DFT results

Crystal, Space group, Case, Functional, Remark, Result
interstitial H in a-InGaZnO4 cooled at a rate of 3 K ps⁻¹, -, "0 charge state, H–Zn bond lengths 1.81 Å and 1.94 Å, shortest H···O distance 2.32 Å", r2SCAN, a learned potential made the glass, net atomic charge of H from Bader analysis -0.20 e
Cu, Fm-3m, "cleavage through a sheet of interstitial H in the (111) plane, 36.17 H per nm² or 2 per primitive cell of the plane, neutral cell, cut between atomic planes 2.06 Å apart, with H on the relaxed surface after cleaving", r2SCAN, -, partial charge on hydrogen from Bader analysis -0.26 e; minimum H-Cu distance 1.684 Å; vertical position of H with respect to the outermost host atom (positive outward) 0.84 Å